First-principles data

Task: estimate the r2SCAN+D3(BJ)-ATM+SOC result for orthorhombic Cs3H2F (space group No. 71).
Answer: calculated band gap 3.14 eV

Task: estimate the HSE06 hybrid DFT result for TiMnSb (space group P4/nmm).
Answer: density of states within about 0.2 eV of the Fermi energy 0.259 states/eV per atom